First-principles data

| Compound | Case | Theory | Remark | Result |
|---|---|---|---|---|
| initially bare NiAl(110), after adsorbing 17.3 N per nm² | 0.92 nm² cell | r²SCAN+rVV10 | a rebuilt layer, which a real surface needn't reach | mean Bader charge (added N bonded to 3 Al and 2 Ni, with at least one of those over 0.6 Å above it) -1.97 e; mean N-Ni bond length (added N bonded to 3 Al and 2 Ni, with at least one of those over 0.6 Å above it) 1.920 Å; mean N-Al bond length (added N bonded to 3 Al and 2 Ni, with at least one of those over 0.6 Å above it) 1.967 Å |
| amorphous SiO2 with 4.1 OH per 100 Å² of surface | reaction [C2H3O2]* + Ru(tmm)(CO)3 → [C2H3O2]Ru(tmm)(CO)2* + CO (Ru(tmm)(CO)3 = tricarbonyl(trimethylenemethane)ruthenium) at a full inhibitor layer of acetic acid (bound by AcOH + OH* → C2H3O2* + H2O; 3.4 per nm²), less one molecule per cell,, 1.45 nm² cell | HSE06-D3(BJ)//r²SCAN+rVV10 | not checked against measurements; an unconfirmed saddle; one patch of a glass that a learned potential made; the slab has a lower form | transition-state energy relative to the separated reactants 1.32 eV; surface reaction barrier starting from the adsorbed state 1.97 eV |
| InGaZnO4 (amorphous, quench rate = 270 K/ps) | Zn atom (bonded to 4 O; 3.20 Å from the defect) at an O vacancy (charge +2; the missing O was bonded to 1 In, 1 Ga and 1 Zn; nearest metals Zn at 1.7 Å, In at 2.1 Å, Ga at 2.9 Å, Zn at 3.2 Å and Zn at 3.5 Å) | r2SCAN meta-GGA | such values missed their lab check; a learned potential made the glass; includes a lasting rearrangement of the glass | zinc-67 quadrupolar coupling C_Q -25.3 MHz; EFG tensor asymmetry 0.57 |
| bare Ru(0001) | reaction Ru(EtCp)2 → C14H17Ru* + H* (by C-H scission; Ru(EtCp)2 = bis(ethylcyclopentadienyl)ruthenium) at a full inhibitor layer of chlorotrimethylsilane (bound by SiMe3Cl → SiC3H8Cl* + ½ H2; 1.9 per nm²), less one molecule per cell,, 1.57 nm² cell, gas at 10 Pa | transition-state theory on optB88-vdW//r²SCAN+rVV10 | not checked against measurements; an unconfirmed saddle; assumes that the H is carried off; the inhibitors move aside, over an unknown barrier; the reference layer relaxed to a lower form; with estimated vibrations | log10(net TOF / s⁻¹) at 150 °C, without competing reactions 4.2; log10(net TOF / s⁻¹) at 250 °C, without competing reactions 4.1; log10(net TOF / s⁻¹) at 350 °C, without competing reactions 4.1 |
| CH2CO* on Mo(111) | - | RPBE//rev-vdW-DF2 | the same calculation in rev-vdW-DF2 missed its lab check on binding energies | Gibbs free energy change on adsorption (harmonic) at 200 °C and 10 Pa -0.57 eV; Gibbs free energy change on adsorption (harmonic) at 300 °C and 10 Pa -0.30 eV; Gibbs free energy change on adsorption (harmonic) at 400 °C and 10 Pa -0.04 eV |
| clean (110) surface of tungsten | bis(cyclopentadienyl)ruthenium adsorbed, 1.13 nm² cell | transition-state theory on r²SCAN+rVV10 | crowded by its periodic images; the adsorbed molecule has a nearly broken bond | Arrhenius activation energy of molecular desorption at 250 °C 3.69 eV; log10 of the frequency factor for molecular desorption in s⁻¹ at 250 °C 18.0; 150 °C rate constant for desorption as the intact molecule, as log10(k/s⁻¹) -26.0; 250 °C rate constant for desorption as the intact molecule, as log10(k/s⁻¹) -17.5; 350 °C rate constant for desorption as the intact molecule, as log10(k/s⁻¹) -11.8; 450 °C rate constant for desorption as the intact molecule, as log10(k/s⁻¹) -7.8 |
| gas-phase dissociative ionization e⁻ + As(NMe2)2 → As(NMe2) + NMe2⁺ + 2 e⁻ | - | B2GP-PLYP-D3(BJ)//ωB97X-D3(BJ) | not checked against measurements; a ground state's spin is unsure; the ion is taken intact, though it has a lower isomer | thermochemical threshold at 0 K 11.15 eV |
| amorphous GaZnO_x (Ga/Zn = 1/5) | O atom (bonded to 1 Ga and 2 Zn at 1.85 to 1.91 Å), defect-free, quenched sample 2 | HSE06 on r²SCAN geometries | such values missed their lab check; a learned potential made the glass | oxygen-17 quadrupolar coupling C_Q 5.40 MHz |